First-principles data

| Crystal | Symmetry | System | Method | Mean transverse strain [%] |
|---|---|---|---|---|
| trigonal Ru4Ir3 | No. 156 | +1.5% [11-20] uniaxial strain | DFT (PBEsol) | -0.362 |
| hexagonal MoN | No. 194 | -1.5% [0001] uniaxial strain | DFT (PBE) | 0.406 |
| GaN | - | +0.5% [11-20] uniaxial strain | DFT (PBE) | -0.114 |
| CeAuSn | P63mc | -1% uniaxial strain along [0001] | DFT (PBEsol) | 0.237 |